Simulation summary

formula	symmetry	system	theory	result
tetragonal Fe₅CoNi₄	No. 123	substitutional Li on the Ni site (site 2 of 2), doped with 12.5% lithium	PBEsol	D(E) averaged from about 0.4 eV below to about 0.4 eV above EF 1.008 states/eV per atom; spin polarization around the Fermi energy -25.20 %; total spin magnetic moment of the cell 32.32 μB; highest spin moment of any atom 2.581 μB
orthorhombic Ti₃AlB₄	No. 47	substitutional Cd on the Al site, site fraction 1/4	r2SCAN+SOC	D(E) averaged from about 0.4 eV below to about 0.4 eV above EF 0.349 states/eV per atom
monoclinic Ag₃SbTe₄	No. 12	substitutional As on the Te site (next to 4 Ag and 2 Sb), site fraction 1/12	r2SCAN	D(E) averaged from about 0.4 eV below to about 0.4 eV above EF 0.424 states/eV per atom
cubic CuAlGe	No. 216	neutral Cu on the Ge site, calculated in a cell of 24 atoms	HSE06	D(E) averaged from about 0.4 eV below to about 0.4 eV above EF 0.237 states/eV per atom